Computed values

With PBE0-D3(BJ)//ωB97X-D3(BJ), we obtain for the gas-phase dissociation W(NMe2) → W + NMe2 (remark: not checked against measurements; includes a large, rough spin-orbit shift; a ground state's spin is unsure) a bond dissociation energy at 0 K of 3.14 eV.

With r²SCAN, we obtain for polar orthorhombic (Pca21) HfO2 with La on 6.25% of the cation sites, Al on 6.25% of the cation sites and compensating vacancies on 3.12% of the O sites (stress-free, one quasi-random Hf28La2Al2O62 cell, single domain, axis 1 the long one and 3 along the polarization as counted from fluorite) (remark: not checked against measurements; the polar phase is strongly distorted) an elastic modulus C11 of 274 GPa, an elastic modulus C22 of 356 GPa, an elastic modulus C33 of 363 GPa, an elastic modulus C23 of 121 GPa, an elastic modulus C13 of 83 GPa and an elastic modulus C12 of 104 GPa.

With HSE06 (partly with r²SCAN force constants) + T-matrix and Boltzmann transport, we obtain for Zn on Be's site in wurtzite BeO (space group P63mc) (neutral, 1e20 defects/cm³, averaged over directions) (remark: the same calculation in r2SCAN missed its lab check) a phononic thermal conductivity kph at 200 K of 229 W/m·K, a phononic thermal conductivity kph at 400 K of 148 W/m·K and a phononic thermal conductivity kph at 600 K of 106 W/m·K.

With r²SCAN, we obtain for an O atom (bonded to 1 In and 3 Zn; 3.41 Å from the defect) at an O vacancy (charge 0; the missing O was bonded to 2 In, 1 Ga and 1 Zn; nearest metals Zn at 1.8 Å, In at 1.8 Å, Ga at 2.3 Å, In at 2.6 Å and Zn at 3.3 Å) in amorphous In-Ga-Zn oxide (In:Ga:Zn = 1:3:6) (remark: not checked against measurements; a learned potential made the glass; it may ionize in a larger cell; with the core hole its sign may differ) an O 1s binding energy shift in the initial-state approximation, relative to the O mean in the pristine film of -0.38 eV and an initial-state O 1s core-level shift (CLS) from the same atom's binding energy in the pristine structure of -0.19 eV.

With r²SCAN on r²SCAN+rVV10 geometries, we obtain for an N atom (bonded to 3 Si) of gaseous trisilylamine (SiH3(NSi2H6)) (isolated-molecule calculation) a N Bader charge (ground state) of -2.32 e and a Bader charge on core-ionised N, counting the hole's positive charge of -1.73 e.

With B3LYP-D4/C-PCM, we obtain for the second intermediate in the aqueous cleavage of the Ge-Si bond of Ge(SiH3)(OH)2-SiH3 (a cluster model of SiGe) by NH2O⁻ (3 further explicit waters, etchant at 1 mol/L, associative path; at this point: with the bond broken and a new group on the center) a Ge–Si_LG distance (LG: leaving group) of 4.037 Å.

With scalar-relativistic ωB97M-V, we obtain for a single gas-phase pair of neutral Ti and Mo atoms (lowest electronic state found, head-on collision, vs. center-of-mass energy) (remark: not checked against measurements) a distance of closest approach at 1000 eV of 0.580 Å and a distance of closest approach at 3000 eV of 0.3991 Å.

With rev-vdW-DF2, we obtain for 1H-NbS₂ monolayer, free-standing, with one top-side S point vacancy and one Y atom (adsorption site on approach from below) an electrons lost by Y according to Bader charge analysis of 1.74 e, a m_Hirshfeld(Y) of 0.00 μ_B, a total magnetisation of 0 μ_B, a shortest Y–S interatomic distance of 2.46 Å and a shortest Y–Nb interatomic distance of 3.45 Å.

With r²SCAN, we obtain for SnO2 (P42/mnm) with Hf on 2.08% of the Sn sites (5.7×10²⁰ cm⁻³) (periodic array of neutral dopants, at the undoped r2SCAN lattice, no spin-orbit coupling) (remark: not checked against measurements) a free-carrier-to-dopant ratio n_free/N_dop (carriers in host bands) of 0.00.

Calculations on e + SbI₃ → I + SbI₂+ + 2e (dissociative ionization, gas phase) with ωB97M-V//ωB97X-D3(BJ) (remark: not checked against measurements) yield a thermodynamic energy threshold E_thr at 0 K of 9.82 eV.

Calculations on a surface Ru atom (bonded to 9 Ru, and to S of the adsorbate; 1.2 Å below the adsorbate-free surface's top heavy atom) beside intact adsorbed thiophene on Ru(0001)-(2×2) with 0.25 ML of O in hcp sites (areal coverage of 0.99 per square nanometer) with PBEsol ΔSCF on r²SCAN+rVV10 geometries (remark: its lab check passed, but had no case like this; partly dissociated, with a bond stretched by over 18%; a bond of the surface opens) yield a Ru 3d5/2 binding energy (referenced to the Fermi level, calibrated to one measured line) of 279.87 eV and a Ru 3d5/2 CLS relative to the substrate component of -0.13 eV.

Calculations on the reaction [C2H3O2]* + Hf(OiPr)4 → OiPr* + [C2H3O2]Hf(OiPr)3* (Hf(OiPr)4 = tetraisopropoxohafnium) at a full inhibitor layer of acetic acid (bound by AcOH → C2H3O2* + ½ H2; 7.4 per nm²) on bare W(110) (1.48 nm² cell) with rev-vdW-DF2//r²SCAN+rVV10 (remark: not checked against measurements; from a constrained structure, not a true saddle) yield a ΔE‡ relative to the separated reactants of 6.70 eV and an Ea from the adsorbed state of 7.45 eV.

Calculations on the etch step (*O)2SiF2 + HCl(g) → (*O)SiClF2 + *OH (HCl breaking the Si-O back bond; once the site has reacted with 1 HF) on amorphous SiO₂ slab with an areal density of 4.1 OH per nm² (site with one Si atom initially bonded to two F (1.57, 1.57 Å) and two O (1.61, 1.61 Å), 1.45 nm² surface cell) with rev-vdW-DF2//r²SCAN+rVV10 (remark: r2SCAN+rVV10 missed its lab check on barriers; one patch of a glass that a learned potential made; one site of one small amorphous model; the surface is metastable, as it has a lower form) yield an intrinsic activation energy (relative to the adsorbed reactant) of 1.34 eV, a saddle-point energy relative to the separated reactants of 0.86 eV and an Ea,rev of 0.89 eV.

Calculations on the surface reaction Si(CH₃)₃_ads → Si(CH₃)₂_ads + CH₃_ads over Ir(111) with r²SCAN+rVV10//rev-vdW-DF2 (remark: the same calculation in rev-vdW-DF2 missed its lab check) yield a barrier height from the adsorbed reactant to the transition state of 0.20 eV.

Calculations on the reaction PH2* → PH* + H* (decomposition of an adsorbed fragment; the group's H moves to a surface Si atom that is two bonds from its site) at two neighbouring atoms of a step's edge (Si-PH2 and bare Si) on otherwise H-covered 4H-SiC(000-1) with bilayer steps (2.62 nm² cell) with transition-state theory on ωB97M-V//r²SCAN+rVV10 (remark: r2SCAN+rVV10 missed its lab check on barriers) yield a decadic logarithm of the kinetic constant for passing over the barrier, k in s⁻¹, at 1100 °C of 11.2, a decadic logarithm of the kinetic constant for passing over the barrier, k in s⁻¹, at 1350 °C of 11.5 and a decadic logarithm of the kinetic constant for passing over the barrier, k in s⁻¹, at 1600 °C of 11.6.

Calculations on Ge-doped GaN (P63mc, 6.25% of N sites substituted, 2.7×10²¹ cm⁻³) (regularly spaced neutral dopants, constrained to the pristine r2SCAN cell, no SO coupling) with TASK on r²SCAN geometries (remark: not checked against measurements; the valence band edge is ill-defined) yield a theoretical mean energy of the lowest majority-spin impurity band in the gap (above the valence band edge) of 0.15 eV, a theoretical bottom of the lowest majority-spin impurity band in the gap (above the valence band edge) of -0.53 eV, a theoretical top of the lowest majority-spin impurity band in the gap (above the valence band edge) of 0.70 eV, a filling fraction of the lowest in-gap impurity band in the majority spin channel of 100 %, a share on Ge of the lowest majority-spin impurity band in the gap of 29 % and a share on Ge's neighbors of the lowest majority-spin impurity band in the gap of 29 %.